First-principles data

MACE-MPA-0+D3(BJ) (machine-learned potential) run on La2YScO6 (Cm) (remark: doubtful: the cell and its end members may not have kept one structure) finished: energy of mixing from LaYO3 and LaScO3 in the C2/m structure = 29.03 meV/atom